Calculated properties

At the DFT (PBE) level, CsTlBr3 in Pm-3m shows a formation energy from the elements of -1.21 eV per atom.